DFT results

Al2 As3 Ga4 P3 in No. 115 by r²SCANh → calculated energy band gap 2.00 eV
ZrNbSn2Sb2 in P4mm by HSE06 → calculated energy band gap 0.00 eV
Ba1 Pb3 Te4 in No. 65 by r2SCAN (remark: doubtful) → average electron effective mass 0.16 m₀
La1 Lu1 Pt2 in No. 38 by PBEsol → bulk elastic modulus 106 GPa
Co1 Fe2 Ni3 in No. 10 by r2SCAN → cell volume per atom 11.0 Å³ per atom
Te1 Zn1, +1.2% uniaxial strain along [110] by RS-DDH → calculated energy band gap 1.97 eV; vs measured: unstrained Te1 Zn1 (zincblende, F-43m): band gap 2.28 eV (300 K)
Ag2 Cd1 I4 in No. 121, -2.4% biaxial strain in the (100) plane by HSE06 → cell volume per atom 39.2 Å³ per atom
K3Ta2BiO9 in P-3m1 by WC (remark: doubtful: it includes the strain energy of another functional's geometry) → formation enthalpy -2.18 eV atom⁻¹
Al1 B1 N2 in No. 115, -0.75% biaxial strain in the (110) plane by LDA → strain energy 1.360 meV atom⁻¹, direction-averaged in-plane stress σ_ip (positive for tension) -3.730 GPa
ordered HgGe0.5Si0.5As2 in No. 82, -2% uniaxial strain along [001] by SOGGA (remark: without LO-TO splitting) → highest Γ-point phonon frequency 373 cm-1
Al1 Ta1 Ti1 W1 in No. 47 by HISS (remark: without LO-TO splitting) → highest Γ-point phonon frequency 363 cm-1
Cu2 Ge1 O4 in No. 15, +1.2% uniaxial strain along [100] by PBEsol (remark: without LO-TO splitting) → highest Γ-point phonon frequency 721 cm-1
La1 Mg2 Zn2 in No. 139, -3% biaxial strain in the (110) plane by HSE06 (remark: without LO-TO splitting) → highest Γ-point phonon frequency 290 cm-1
LiZn2ScSe4 in I-42m, at 1.5 GPa by r2SCAN (remark: without LO-TO splitting) → highest Γ-point phonon frequency 375 cm-1
rhombohedral BiFeO3 in No. 161, -3% biaxial strain in the (0001) plane by r2SCAN → magnetic moment 0.00 μB per atom; vs measured: BiFeO3 (perovskite): saturation moment per atom 0.01 μB (in a saturating field, 5 K, weak ferromagnetism of canted antiferromagnet, epitaxial film, SQUID magnetometry)
TiRh2Ni in P4/mmm by r2SCAN → unit-cell parameter a 3.829 Å, unit-cell parameter c 3.584 Å, crystallographic density D_x 9.873 g/cm³, mean nearest-neighbour distance 2.622 Å